Cr3 N4 Ti1 (Pm-3m, cubic)
functional: HSEsol
remark: not the ground state
net moment: 1.0 μB/atom

Cu2 Fe1 Se4 Ti1 (I-42m, tetragonal)
functional: AM05
net moment: 0.0 μB/atom

Al2 Co2 Ti1 W1 (C2221, orthorhombic)
functional: DFT (PBE)
net moment: 0.0 μB/atom

CuO2 (Fd-3m), at 8 GPa
functional: PBE+U
net moment: 0.3 μB/atom

Cr1 O1 Pd1 Se1 (Pm, monoclinic)
functional: DFT-LDA
net moment: 0.0 μB/atom

Mn3 Se2 (P4mm, tetragonal), +2.25% shear strain between [100] and [001]
functional: WC
net moment: 1.5 μB/atom

Bi1 K1 O6 V2 (P4mm, tetragonal)
functional: PBE+U
net moment: 0.0 μB/atom

Fe1 Ni1 O2 (Imma, orthorhombic)
functional: DFT (PBE)
net moment: 1.5 μB/atom

CdCl2-type NiCl2, -3% biaxial strain in the (0001) plane
functional: LDA+U
net moment: 0.7 μB/atom

Ca2 Fe1 O6 Sn1 (P4/mmm, tetragonal)
functional: DFT-LDA
net moment: 0.3 μB/atom

Fe1 Ni1 Pt2 (P4/mmm, tetragonal), -1% uniaxial strain along [001]
functional: DFT (PBEsol)
net moment: 1.2 μB/atom

Co3 Li4 O8 Ru1 (R-3m, rhombohedral)
functional: DFT (PBE)
net moment: 0.1 μB/atom

Fe6PtNi (P4/mmm), +0.75% uniaxial strain along [110]
functional: SCAN
net moment: 2.3 μB/atom

ordered K0.5Na0.5CrSe2 (C2/m, monoclinic), spins alternating (100) planes
functional: vdW-DF-cx
net moment: 0.0 μB/atom

Cr1 Mn2 S3 (C2/m, monoclinic)
functional: r2SCAN meta-GGA
net moment: 0.2 μB/atom

Mn6 Ni5 Pt1 (P2/m, monoclinic), -1.2% biaxial strain in the (010) plane
functional: DFT (PBE)
net moment: 2.2 μB/atom

Fe1 I3 O9 (P63, hexagonal), +0.8% uniaxial strain along [0001]
functional: DFT (PBE)
remark: not the ground state; doubtful
net moment: 0.4 μB/atom

Ba1 Cu1 Fe1 O5 Y1 (P4mm, tetragonal), +3% uniaxial strain along [001]
functional: rSCAN
net moment: 0.5 μB/atom

FeCo3Ni3Ge (P4mm)
functional: DFT (PBEsol)
net moment: 0.9 μB/atom

Al1 Au1 B7 Fe3 (Pm, monoclinic)
functional: rSCAN
net moment: 0.1 μB/atom

Fe2Co2Ni (R3m), -3% biaxial strain in the (0001) plane
functional: DFT (PBE)
net moment: 1.7 μB/atom

Cr3 Fe1 O6 (R3, rhombohedral), -3% biaxial strain in the (0001) plane
functional: DFT (PBEsol)
net moment: 0.2 μB/atom

CsCl-type CuZr, +3% biaxial strain in the (111) plane
functional: LDA (VWN)
net moment: 0.0 μB/atom

Li1 Na2 Ni3 O6 (P-1, triclinic), -3% biaxial strain in the (010) plane
functional: RPBE
net moment: 0.2 μB/atom